DFT results

r²SCAN+rVV10 run on Rb₄Na₂Zn₂O₅ (space group C2/m) finished: computed Kane energy of the transition across the least direct gap = 1.05 eV
r²SCAN+D4 run on LuHgSeI (space group Cmcm), gap: HSE06, wavelength: 589, thickness: 500 finished: computed Kane energy of the transition across the least direct gap = 0.00 eV
r²SCAN+rVV10 run on GeS₂ (space group Ibam) finished: computed Kane energy of the transition across the least direct gap = 0.01 eV
r²SCAN run on LiAlC (space group Pnma) finished: computed Kane energy of the transition across the least direct gap = 0.00 eV
r²SCAN+D4 run on α-TiNBr finished: computed Kane energy of the transition across the least direct gap = 1.42 eV
r²SCAN run on chalcopyrite ZnSnAs₂ finished: computed Kane energy of the transition across the least direct gap = 14.35 eV, computed height of the onset of absorption above the band gap = 0.20 eV
r²SCAN+rVV10 run on NbOBrCl (space group C2) finished: computed Kane energy of the transition across the least direct gap = 0.00 eV
r²SCAN+rVV10 run on SnSe (space group Cmc2₁) finished: computed Kane energy of the transition across the least direct gap = 3.41 eV